Computed values

## low-density amorphous InGaZnO4 (5.24 g/cm³), Zn atom (bonded to 4 O; 3.24 Å from the defect) at an O vacancy holding one H (charge +1; as H on metal; the missing O was bonded to 2 In and 2 Zn; nearest metals In at 2.2 Å, Zn at 2.3 Å, Zn at 3.2 Å, In at 3.3 Å and Ga at 3.5 Å)
LAK on r²SCAN geometries results
remark: such values missed their lab check; a learned potential made the glass; includes a lasting rearrangement of the glass; the sign means little, as η is near 1
quadrupole coupling C_Q of ⁶⁷Zn: 30.9 MHz